AlB2N3 [No. 63], at a pressure of 8 GPa; HSE06@PBE; calculated min. direct gap: 4.377 eV
Ga2InP3 [No. 44], (001) in-plane biaxial strain of -2%; MS2; calculated min. direct gap: 1.891 eV
Li5PS4Cl2 [Amm2], +1.5% uniaxial strain along [010], other dimensions held; DFT-LDA; calculated min. direct gap: 2.677 eV
Al5BN6 [No. 146], (0001) in-plane biaxial strain of +0.5%; PBE0@PBE; calculated min. direct gap: 6.341 eV
Ag2ClI [R-3m]; HSE06@PBE; calculated min. direct gap: 1.732 eV
Ge2O8SiSn [No. 143], at a pressure of 10 GPa; HSE06@PBE; calculated min. direct gap: 5.066 eV
AlGaN2 [No. 123], (001) in-plane biaxial strain of -1.6%; SCAN; calculated min. direct gap: 2.865 eV
hexagonal cadmium monosulfide, (10-10) in-plane biaxial strain of +2%; HSE06@PBE; calculated min. direct gap: 1.963 eV [expt.: unstrained CdS (hexagonal, P63mc): band gap 2.42 eV]